Calculated properties

DFT (r2SCAN) run on CsCdCoH6 in No. 149 finished: heat of formation = -0.12 eV/atom
DFT (PBEsol) run on GdPd2Ga3 in No. 191 finished: heat of formation = -0.78 eV/atom
r2SCAN+rVV10 run on Co4ZnGaN2 in No. 187 finished: heat of formation = 0.02 eV/atom
MS-PBEl run on Sc4PtZnAlGa in R3m (remark: doubtful: it includes the strain energy of another functional's geometry) finished: heat of formation = -0.69 eV/atom
SevenNet-l3i5 (machine-learned potential) run on LaO2 in No. 12 finished: heat of formation = -2.93 eV/atom
LAK run on ZrCuAl in No. 74 (remark: doubtful: it includes the strain energy of another functional's geometry) finished: heat of formation = -0.40 eV/atom
DFT-LDA run on Lu4FeCd3 in P4/mmm (remark: doubtful: it includes the strain energy of another functional's geometry) finished: heat of formation = -0.23 eV/atom
MACE-MPA-0 (machine-learned potential) run on BiPO4 in No. 141 finished: heat of formation = -2.12 eV/atom; vs experimental value: BiPO4 (monoclinic, P21/c): formation enthalpy -1173 kJ/mol
GAM run on Ir3Pt2Ag in No. 8 (remark: doubtful: it includes the strain energy of another functional's geometry) finished: heat of formation = 0.21 eV/atom
DFT (r2SCAN) run on La4Al3InO12 in No. 2 finished: heat of formation = -3.44 eV/atom
DFT (r2SCAN) run on TiAl5TaMn2 in No. 8 finished: heat of formation = -0.15 eV/atom
DFT (r2SCAN) run on Sc2CuAgO4 in No. 187 finished: heat of formation = -2.58 eV/atom